an O vacancy with added NH near the interface of amorphous HfO2 on amorphous In2O3, 1.3 Å into the amorphous In2O3 from interface 1
functional: HSE06
remark: one site in one model; a metastable level; the glass itself may hold the carrier; the passivant doesn't stay bonded at the defect; a nearby site is lower; a lower state of another sort isn't counted; includes a wider rearrangement of the stack; its depth differs with its charge; this method missed its lab check
(+3/+2) charge transition level above the VBM of amorphous In2O3: 1.42 eV

Pt (space group Fm-3m, cubic), atomic hydrogen adsorbed on the (111) surface, unreconstructed vicinal (332), close-packed B-type steps (triangular microfacet), terrace width 12.8 Å, one H per 8.3 Å of step length, H at a step site bound to 2 step-edge Pt
functional: RPBE on rescaled PBEsol geometries
remark: not checked against measurements; a single point with large forces left, so relaxing it would change the energy
energy relative to the most stable terrace site: 0.01 eV